DFT results

YbCo6Ge6 (space group P6/mmm) by r²SCAN -> average net Bader charge per Yb atom 1.35 e, average net Bader charge per Co atom -0.10 e, average net Bader charge per Ge atom -0.13 e
monoclinic CaAuAl (space group P2_1/m) by r²SCAN -> average net Bader charge per Ca atom 1.38 e, average net Bader charge per Au atom -2.49 e, average net Bader charge per Al atom 1.11 e
PtGaGe (space group F-43m) by r²SCAN -> average net Bader charge per Pt atom -1.20 e, average net Bader charge per Ga atom 0.75 e, average net Bader charge per Ge atom 0.45 e
RaGa2As2O7 (space group R32) by r²SCAN -> average net Bader charge per Ra atom 1.74 e, average net Bader charge per Ga atom 1.96 e, average net Bader charge per As atom 1.76 e, average net Bader charge per O atom -1.31 e
cubic VCr (space group Pm-3m) by r²SCAN -> average net Bader charge per V atom 0.45 e, average net Bader charge per Cr atom -0.45 e
rhombohedral K4BiPu3Se8 (space group R-3m) by r2SCAN+rVV10 -> average net Bader charge per K atom 0.80 e, average net Bader charge per Bi atom 1.20 e, average net Bader charge per Pu atom 1.74 e, average net Bader charge per Se atom -1.20 e
tetragonal Ba4Mg3Ga (space group P4/mmm) by r²SCAN -> average net Bader charge per Ba atom 0.95 e, average net Bader charge per Mg atom -0.82 e, average net Bader charge per Ga atom -1.34 e
Sc6GeTe3S2 (space group C2/m) by r²SCAN -> average net Bader charge per Sc atom 1.58 e, average net Bader charge per Ge atom -2.10 e, average net Bader charge per Te atom -1.33 e, average net Bader charge per S atom -1.69 e
monoclinic Sc3MgN (space group C2/m) by r²SCAN -> average net Bader charge per Sc atom 0.95 e, average net Bader charge per Mg atom -0.75 e, average net Bader charge per N atom -2.08 e
monoclinic Tl3Pu2VSe6 (space group C2/m) by r2SCAN+rVV10 -> average net Bader charge per Tl atom 0.55 e, average net Bader charge per Pu atom 1.72 e, average net Bader charge per V atom 1.32 e, average net Bader charge per Se atom -1.07 e
monoclinic Rb2TlBiBr6 (space group P2_1/c) by r2SCAN+rVV10 -> average net Bader charge per Rb atom 0.86 e, average net Bader charge per Tl atom 0.68 e, average net Bader charge per Bi atom 1.52 e, average net Bader charge per Br atom -0.65 e
orthorhombic Cs2PdTeS (space group Imm2) by r2SCAN+rVV10 -> average net Bader charge per Cs atom 0.75 e, average net Bader charge per Pd atom -0.01 e, average net Bader charge per Te atom -0.56 e, average net Bader charge per S atom -0.93 e
orthorhombic PbSnS2 (space group Pmc2_1) by r2SCAN+rVV10 -> average net Bader charge per Pb atom 1.03 e, average net Bader charge per Sn atom 1.00 e, average net Bader charge per S atom -1.01 e
orthorhombic Ru3Ir5 (space group Pmm2) by r²SCAN -> average net Bader charge per Ru atom 0.17 e, average net Bader charge per Ir atom -0.10 e
cubic La3CoIn (space group Pm-3m) by r²SCAN -> average net Bader charge per La atom 1.03 e, average net Bader charge per Co atom -1.23 e, average net Bader charge per In atom -1.86 e
tetragonal Sc2CuAu (space group P4/mmm) by r²SCAN -> average net Bader charge per Sc atom 1.58 e, average net Bader charge per Cu atom -1.24 e, average net Bader charge per Au atom -1.93 e
orthorhombic Sr3RhAg2 (space group Pnma) by r²SCAN -> average net Bader charge per Sr atom 1.28 e, average net Bader charge per Rh atom -1.36 e, average net Bader charge per Ag atom -1.23 e
RbTb2Ag3Te5 (space group Cmcm) by r2SCAN+rVV10 -> average net Bader charge per Rb atom 0.80 e, average net Bader charge per Ag atom 0.10 e, average net Bader charge per Tb atom 1.77 e, average net Bader charge per Te atom -0.93 e
orthorhombic Sr6P3O (space group Cmc2_1) by r2SCAN+rVV10 -> average net Bader charge per Sr atom 1.37 e, average net Bader charge per P atom -2.22 e, average net Bader charge per O atom -1.56 e
LaIr2SnAs (space group P4/nmm) by r²SCAN -> average net Bader charge per La atom 1.65 e, average net Bader charge per Ir atom -1.00 e, average net Bader charge per Sn atom 0.47 e, average net Bader charge per As atom -0.13 e
monoclinic CaFe3O(PO4)3 (space group P2_1/m) by r2SCAN+U -> average net Bader charge per Ca atom 1.69 e, average net Bader charge per Fe atom 2.01 e, average net Bader charge per P atom 3.89 e, average net Bader charge per O atom -1.49 e
K2SrPaSe4 (space group P2/m) by r2SCAN+rVV10 -> average net Bader charge per K atom 0.80 e, average net Bader charge per Sr atom 1.49 e, average net Bader charge per Pa atom 2.12 e, average net Bader charge per Se atom -1.31 e
tetragonal Ba2Zn4In3Sn (space group P-4m2) by r²SCAN -> average net Bader charge per Ba atom 1.23 e, average net Bader charge per Zn atom -0.27 e, average net Bader charge per In atom -0.31 e, average net Bader charge per Sn atom -0.43 e
cubic Cs2PbPdCl6 (space group Fm-3m) by r2SCAN+rVV10 -> average net Bader charge per Cs atom 0.88 e, average net Bader charge per Pb atom 1.32 e, average net Bader charge per Pd atom 0.85 e, average net Bader charge per Cl atom -0.66 e